formula & symmetry & theory & remark & ΔEf [eV per atom] \\
\hline
In4BiLa3O12 & #6 & LAK & doubtful: it includes the strain energy of another functional's geometry & -2.6 \\
SnHf4S10 & #12 & rev-vdW-DF2 & - & -1.5 \\